Calculated properties

| Formula | Symmetry | Theory | Result | experiment |
|---|---|---|---|---|
| Ni6SbTe2 | I4mm | r²SCAN | density 8.89 g cm⁻³; ΔE vs. competing phases 36 meV atom⁻¹; crystal binding energy relative to isolated atoms 4.02 eV atom⁻¹; density of states at the Fermi level 0.63 per eV per atom | - |
| InGaS3 | R3m | r²SCAN+rVV10 | density 4.23 g cm⁻³; ΔE vs. competing phases 22 meV atom⁻¹; crystal binding energy relative to isolated atoms 3.76 eV atom⁻¹ | - |
| Zr3V2Sn3B | P63/mcm | r²SCAN | density 7.39 g cm⁻³; ΔE vs. competing phases 35 meV atom⁻¹; crystal binding energy relative to isolated atoms 5.30 eV atom⁻¹; density of states at the Fermi level 0.23 per eV per atom | - |
| Ti2NbO2N3 | Cmcm | r²SCAN | density 4.61 g cm⁻³; crystal binding energy relative to isolated atoms 6.59 eV atom⁻¹ | - |
| Bi(BF4)F2 | P21 | r²SCAN+rVV10 | density 5.50 g cm⁻³; ΔE vs. competing phases -1 meV atom⁻¹; crystal binding energy relative to isolated atoms 4.64 eV atom⁻¹ | - |
| bromine trichloride | R-3 | r²SCAN+rVV10 | density 2.70 g cm⁻³; ΔE vs. competing phases 65 meV atom⁻¹; crystal binding energy relative to isolated atoms 1.46 eV atom⁻¹ | - |
| ZrCu2Hg | Fm-3m | r²SCAN+rVV10 | density 11.03 g cm⁻³; ΔE vs. competing phases 27 meV atom⁻¹; crystal binding energy relative to isolated atoms 3.92 eV atom⁻¹; density of states at the Fermi level 0.34 per eV per atom | - |
| Hf3SiN | Cmcm | r²SCAN | density 12.13 g cm⁻³; ΔE vs. competing phases -6 meV atom⁻¹; crystal binding energy relative to isolated atoms 6.96 eV atom⁻¹; density of states at the Fermi level 0.40 per eV per atom | - |
| Li4Si7O16 | Fmm2 | r²SCAN+rVV10 | density 2.16 g cm⁻³; crystal binding energy relative to isolated atoms 6.05 eV atom⁻¹ | - |
| CoCu2AgAu7O2 | P3m1 | r²SCAN+rVV10 | density 15.00 g cm⁻³; ΔE vs. competing phases 41 meV atom⁻¹; crystal binding energy relative to isolated atoms 4.09 eV atom⁻¹; density of states at the Fermi level 0.22 per eV per atom | - |
| PaSiTe | I4/mmm | r²SCAN+rVV10 | density 8.89 g cm⁻³; crystal binding energy relative to isolated atoms 5.52 eV atom⁻¹; density of states at the Fermi level 0.73 per eV per atom | - |
| lithium orthotitanate | Cmcm | r²SCAN | density 2.61 g cm⁻³; ΔE vs. competing phases -5 meV atom⁻¹; crystal binding energy relative to isolated atoms 5.07 eV atom⁻¹ | - |
| K2Sr2PbO5 | C2/m | r²SCAN | density 5.42 g cm⁻³; crystal binding energy relative to isolated atoms 4.22 eV atom⁻¹ | - |
| YSI | Pmmn | r²SCAN+rVV10 | density 4.03 g cm⁻³; ΔE vs. competing phases -9 meV atom⁻¹; crystal binding energy relative to isolated atoms 5.04 eV atom⁻¹ | YSI (hexagonal): density = 4.03 g/cm³ (X-ray density) |
| Y5Pt3 | Pnma | r²SCAN | density 8.64 g cm⁻³; crystal binding energy relative to isolated atoms 5.75 eV atom⁻¹; density of states at the Fermi level 0.902 per eV per atom | - |
| SrZn | Pnma | r²SCAN+rVV10 | density 4.12 g cm⁻³; crystal binding energy relative to isolated atoms 2.00 eV atom⁻¹ | - |